First-principles data

formula  system  method  remark  result
unsupported 8-cation-layer ZrO2 (-101) slab cleaved from the monoclinic P21/c phase  double-sided H2O adsorption, 2 per side per 35 Å² cell  r2SCAN+rVV10  not checked against measurements; sensitive to the arrangement of H; the k-mesh can miss a band edge  electron affinity measured from the bulk EC to the mean of the two surface vacuum levels 2.44 eV
the gas-phase dissociation FCO⁺ → CF⁺ + O  -  ωB97M-V//ωB97X-D3(BJ)  not checked against measurements  E_diss at 0 K 6.64 eV